- CuNiCo<sub>4</sub> (F-43m): GGA-PBEsol net magnetic moment μ 1.25 μ_B/atom
- Au2AgPd3In2 (C222): GGA-PBEsol theoretical density 13.11 g cm⁻³, mean nearest-neighbour distance 2.823 Å, unit-cell parameter a 5.654 Å, length of lattice vector b 8.325 Å, cell parameter along the c axis 5.653 Å, Pd-site bond length averaged over the 12 nearest neighbours 2.867 Å
- PbS<sub>2</sub> (lead disulfide) (Pnnm): mBJ theoretical minimum vertical band gap 1.750 eV
- CsKAuP (P21/m): PET-OMat-S (machine-learned potential) atomic volume 33.4 A^3/atom